S-decorated Σ3 (112)[1-10] coherent twin boundary of bcc W, solute concentration per unit boundary area: 1.36 nm⁻²; DFT-PBEsol (remark: the same calculation in r2SCAN missed its lab check); minimum segregation energy over all sites, relative to the most stable bulk W site (negative if bound) -0.55 eV